With LDA+U, we obtain for SrPbHfTiO$_{6}$ [Pmmm, #47] (remark: doubtful: the cell and its end members may not have kept one structure) a ΔE$_{mix}$ vs. P4/mmm Sr$_{2}$HfTiO$_{6}$ and P4/mmm Pb$_{2}$HfTiO$_{6}$ of -0.754 meV atom⁻¹.